crystal & space group & case & functional & result \\
\hline
MgVO3 & Cmcm, #63 & (100) in-plane biaxial strain of -0.8% & hybrid DFT (HSE06) & maximum first-shell V–neighbour separation r_max 1.630 Å; strain perpendicular to the (100) plane 0.396 % \\
VMoSi3Ge & Cm, #8 & (100) in-plane biaxial strain of +3% & DFT (r2SCAN) & maximum first-shell V–neighbour separation r_max 2.687 Å; strain perpendicular to the (100) plane -1.071 % \\
VGa & Cmcm, #63 & - & DFT (r2SCAN) & maximum first-shell V–neighbour separation r_max 2.883 Å \\
VAu5 & P2/m, #10 & (001) in-plane biaxial strain of +0.75% & DFT (r2SCAN) & maximum first-shell V–neighbour separation r_max 2.926 Å; strain perpendicular to the (001) plane -1.108 % \\
InVO4 & Cmcm & +1.6% uniaxial strain along [100] & DFT (r2SCAN) & maximum first-shell V–neighbour separation r_max 1.779 Å; average strain perpendicular to the loading direction -0.705 % \\
YVOSe2 & C2/m, #12 & under an applied pressure of 5 GPa & DFT (r2SCAN) & maximum first-shell V–neighbour separation r_max 2.537 Å; volume change -5.004 % \\
alpha-vanadium(V) oxide & - & uniaxial strain ε = +1.5% along [010] & DFT (r2SCAN) & maximum first-shell V–neighbour separation r_max 2.056 Å; average strain perpendicular to the loading direction -0.933 % \\
V5Si & Cmmm, #65 & under an applied pressure of 1.5 GPa & DFT (r2SCAN) & maximum first-shell V–neighbour separation r_max 3.114 Å; volume change -0.736 % \\